Q: What does HSE06 hybrid DFT give for the C-Ga pair (C_Al–Ga_Al) in corundum (aluminum oxide) (charge +3, spin 1, about C1 symmetry, nucleus: O with 4 Al at 1.89 to 2.05 Å, 4.49 Å from the atom with the most spin)?
A: The l = 1 component of the spin population in the atom's PAW sphere is 0.198 electrons.